{"formula": "InGaZnO4 in the amorphous phase", "case": "Zn atom (neighbours O at 1.90, 1.92 and 2.01 Å; nearest metal In at 2.95 Å; 1.65 Å from the defect) with the most spin in its sphere at an O vacancy with one H 3.5 Å away (charge 0; as H on metal; the missing O was bonded to 1 In, 1 Ga and 2 Zn; the metals nearest to the vacant site are Zn at 1.6 Å, Ga at 2.1 Å, Zn at 2.2 Å, Zn at 2.2 Å and Zn at 3.6 Å)", "xc": "r²SCAN", "remark": "not checked against measurements; a learned potential made the glass; the isotropic part lacks core polarization; this form is never the stable one in HSE06", "isotropic value of the ⁶⁷Zn hyperfine A tensor [MHz]": 130, "smallest-magnitude principal value of the ⁶⁷Zn hyperfine tensor [MHz]": 120, "intermediate-magnitude principal value of the ⁶⁷Zn hyperfine tensor [MHz]": 124, "zinc-67 principal hyperfine parameter A of largest magnitude [MHz]": 145}